Compound	Space group	System	Method	Distance from the W atom to its nearest neighbour, Al (charge +2) [Å]
cubic aluminum antimonide	F-43m, cubic	W interstitial defect (W_i)	r2SCAN+rVV10	2.66